Simulation summary

compound; symmetry; case; theory; remark; result
Cd2AsI; P3m1; -; DFT (LDA); -; incompressibility 32 GPa
rhombohedral Zr4WC5; R-3m; point defect Ta_Zr (site 1 of 2), 1 out of 16; DFT (PBE); -; D(E) averaged from about 0.4 eV below to about 0.4 eV above EF 0.226 states/eV per atom
tetragonal Ba2IrO4; I4/mmm; (001) surface, d_slab = 6.5 Å; optB88-vdW; -; D(E) averaged from about 0.2 eV below to about 0.2 eV above EF 0.474 states/eV per atom
monoclinic gallium(III) oxide; -; (100) surface, d_slab = 18.2 Å; SCAN; doubtful: it includes the strain energy of another functional's geometry; surface energy per unit area 0.8 J/m²